First-principles data

Compound, Space group, System, Method, Remark, Result
CsRbPdC2, P3m1, -, HISS+SOC, doubtful, directionally averaged hole effective mass (harmonic mean) 0.761 m0
C2H12In2N2, P21/c, -, r2SCAN+D3(BJ), doubtful, directionally averaged hole effective mass (harmonic mean) 2.096 m0
LaInCl6, C2/c, -, rev-vdW-DF2, doubtful, directionally averaged hole effective mass (harmonic mean) 2.247 m0
triclinic C8H8OS2, P-1, -, rVV10, doubtful, directionally averaged hole effective mass (harmonic mean) 5.816 m0
trigonal Pb2SnSSe2, P-3m1, -, DFT (r2SCAN), doubtful: the gap is so narrow that the bands may be inverted, directionally averaged hole effective mass (harmonic mean) 0.100 m0
triclinic CH7Ga3O, P-1, (010) plane strained biaxially by -2.4%, r2SCAN+D3(BJ), doubtful, directionally averaged hole effective mass (harmonic mean) 1.121 m0
monoclinic Mg5ZnS4TeSe, Pm, -, DFT (r2SCAN), -, directionally averaged hole effective mass (harmonic mean) 0.564 m0
monoclinic CsAlSe2, C2/c, -, SCAN, -, directionally averaged hole effective mass (harmonic mean) 1.480 m0
orthorhombic Ba4YAsO8, Cmmm, -, DFT (PBEsol), -, directionally averaged hole effective mass (harmonic mean) 2.429 m0; G_Hill 51.39 GPa; Young's modulus E in the Hill approximation 132.8 GPa; Poisson's ratio from the Hill-averaged bulk and shear moduli 0.292; longitudinal sound speed in the polycrystalline material 5.274 km/s; shear sound speed (polycrystalline) 2.856 km/s
Cd2Be3Se5, I-4m2, -, DFT (r2SCAN), -, directionally averaged hole effective mass (harmonic mean) 0.373 m0
monoclinic Ga3Al3Sb2PAs3, Cm, "uniaxial strain ∥ [100]: +3%, transverse dimensions constant", optB88-vdW, -, directionally averaged hole effective mass (harmonic mean) 0.145 m0
monoclinic C10H4As2S2, P21/c, -, rVV10, doubtful, directionally averaged hole effective mass (harmonic mean) 4.091 m0
Sc3Ga2N5, I-4m2, -2.4% biaxial strain in the (001) plane, DFT (r2SCAN), -, directionally averaged hole effective mass (harmonic mean) 0.951 m0; strain energy 9.606 meV per atom; mean in-plane normal stress in the tension-positive convention -4.921 GPa
hexagonal LiO, P63/mmc, uniaxial strain ∥ [1-100]: +0.75%, DFT (PBEsol), doubtful, directionally averaged hole effective mass (harmonic mean) 2.462 m0
rhombohedral CsHgN3O6, R3, -4.5% biaxial (0001) strain at constant perpendicular cell length, PBEsol+D3(BJ), doubtful, directionally averaged hole effective mass (harmonic mean) 1.210 m0
triclinic In2AlGaSe6, P1, uniaxial strain ∥ [001]: +2.25%, DFT (r2SCAN), doubtful, directionally averaged hole effective mass (harmonic mean) 0.479 m0